{"formula": "ordered ZnSe0.5Te0.5(010)", "sg": "Cm", "case": "thickness t = 8.3 Å", "xc": "PBEsol", "surface energy σ [J/m²]": 0.34}
{"formula": "Ti3CrN4", "sg": "R-3m", "case": "(11-20) surface, 7.4 Å film", "xc": "HSE06", "remark": "doubtful: it includes the strain energy of another functional's geometry", "surface energy σ [J/m²]": 2.99}
{"formula": "La2YNi2B2N3", "sg": "I4/mmm", "case": "(100) surface, 5.5 Å film", "xc": "HISS", "remark": "doubtful: it includes the strain energy of another functional's geometry", "surface energy σ [J/m²]": 1.72}
{"formula": "Ti4CuZn(110)", "sg": "P4/mmm", "case": "thickness t = 10.3 Å", "xc": "LDA", "remark": "doubtful: it includes the strain energy of another functional's geometry", "surface energy σ [J/m²]": 2.21}
{"formula": "Zr3Co2PdAl3", "sg": "P-62m", "case": "(10-10) surface, 12.0 Å film", "xc": "vdW-DF-cx", "remark": "doubtful: it includes the strain energy of another functional's geometry", "surface energy σ [J/m²]": 2.54}
{"formula": "TaCo2Ni(100)", "sg": "I-4m2", "case": "thickness t = 5.4 Å", "xc": "SevenNet-0 (machine-learned potential)", "surface energy σ [J/m²]": 2.25}
{"formula": "Mg2Au9", "sg": "C2/m", "case": "(001) surface, 12.4 Å film", "xc": "SevenNet-0 (machine-learned potential)", "surface energy σ [J/m²]": 0.79}
{"formula": "NdScGe(001)", "sg": "I4/mmm", "case": "thickness t = 7.9 Å", "xc": "PBEsol+SOC", "surface energy σ [J/m²]": 0.70}